First-principles data

r2SCAN on r2SCAN+rVV10 geometries predicts that a surface O atom (bonded to 2 H and Hf; donating an H bond to O; 0.1 Å below the adsorbate-free surface's top heavy atom) beside reacted SiCl4 (split into Cl3Si (on O) and Cl (on Hf)) on amorphous HfO2 with 6.7 OH per nm² (coverage 0.84 per nm²) (remark: one small patch, and a learned potential made the glass; other products may be lower) has an O Bader charge (ground state) of -1.31 e and an O Bader charge (core-hole state, incl. hole charge) of -0.94 e.